Formula & Space group & System & Theory & Remark & Result \\
\hline
delta-Pd2Al3 & - & Cu substitutional on Al (11-fold site), 16.7% Cu doping & HSE06 & - & density of states within about 0.4 eV of the Fermi level 0.286 states/eV per atom \\
Ba3Al2Sn2 & - & (100) film, about 11 Å thick & rev-vdW-DF2 & - & work function 3.25 eV \\
Sc3Ni4Ge2Si2 & Immm & - & LDA & doubtful: it includes the strain energy of another functional's geometry & formation energy -0.87 eV per atom \\
Ir8Co (100) surface & I4/mmm & 12.1 Å thick & r2SCAN & - & density of states within about 0.2 eV of the Fermi level 1.144 states/eV per atom; spin polarisation near the Fermi level -0.28 %; largest spin moment on one atom 2.025 μB \\
Co4PtAl5 & P4/mmm & neutral Al vacancy defect (site 1 of 3), 40-atom supercell & SOGGA & - & density of states within about 0.4 eV of the Fermi level 0.499 states/eV per atom \\
Na6Ag6Mn6Te11S & P31m & - & r2SCANh & not the ground state & calculated widest gap near the Fermi level 1.337 eV; calculated gap between filled and empty levels 1.337 eV; largest spin moment on one atom 4.625 μB \\
Pb4STe3 & P-1 & - & PBEsol & doubtful & electron effective mass 0.12 electron masses \\
Ag2HgBr2I2 & C2 & Cu substitutional on Ag (site 1 of 2), sublattice concentration 1/10 & r2SCAN & - & substitution energy 0.22 eV \\
LuRh2 Laves phase & - & Pt substitutional on Rh, sublattice concentration 1/16 & r2SCAN & - & substitution energy -0.61 eV \\
LiO & P42/mnm & K substituting for Li, 1 in 16 & PBEsol & - & substitution energy 1.53 eV \\
In2Ga5P2As5 & Imm2 & neutral As vacancy defect (site 5 of 5), 28-atom cell, μi = μi(pure element) & HSE06 & doubtful: it includes the strain energy of another functional's geometry & formation energy 3.24 eV \\
InSiTe3 & P-31m & Rh substitutional on Te, sublattice concentration 1/18 & r2SCAN+D3(BJ) & - & substitution energy 1.93 eV \\